DFT results

crystal	system	method	remark	result
gallium(III) nitride (GaN)	Ca–Mg defect pair (Ca(Ga)–Mg(Ga)), charge 0, spin 1, about C1 symmetry, nucleus: N with 3 Ga at 1.95 to 1.99 Å and 1 Ca at 2.27 Å, 3.85 Å from the atom with the most spin	r2SCAN on HSE06 geometries	in a test radical the isotropic part was over 25% off the all-electron value	a_iso(¹⁴N) 17.8 MHz; ¹⁴N anisotropic hyperfine constant b (A∥ = a + 2b) 13.0 MHz
aluminum nitride (AlN)	W replacing Al, charge +1, spin 1, about C3v symmetry, nucleus: N with 4 Al at 1.86 to 1.90 Å, 4.23 Å from the atom with the most spin, mean of 6 alike	r2SCAN on HSE06 geometries	in a test radical the isotropic part was over 25% off the all-electron value	a_iso(¹⁴N) 0.58 MHz; ¹⁴N anisotropic hyperfine constant b (A∥ = a + 2b) 0.11 MHz
beta-silicon nitride	Al–Mg defect pair (Al(Si)–Mg(Si)), charge 0, spin 1/2, about C1 symmetry, nucleus: N with 3 Si at 1.72 to 1.73 Å, 2.74 Å from the atom with the most spin	HSE06	-	a_iso(¹⁴N) 1.40 MHz; ¹⁴N anisotropic hyperfine constant b (A∥ = a + 2b) 2.25 MHz; ¹⁴N nuclear quadrupole coupling constant -2.16 MHz; EFG asymmetry (Vxx − Vyy)/Vzz 0.10; spin-up minus spin-down electron count in the atom's Voronoi cell 0.037 electrons; integrated s spin density inside the atomic PAW sphere 0.001 electrons
c-boron nitride	C–C defect pair (C(N)–C(N)), charge -1, spin 1/2, about C2v symmetry, nucleus: N with 4 B at 1.55 to 1.58 Å, 2.56 Å from the atom with the most spin, mean of 4 alike	PBEsol on HSE06 geometries	-	a_iso(¹⁴N) 1.45 MHz; ¹⁴N anisotropic hyperfine constant b (A∥ = a + 2b) 0.83 MHz; ¹⁴N nuclear quadrupole coupling constant -0.21 MHz; spin-up minus spin-down electron count in the atom's Voronoi cell 0.013 electrons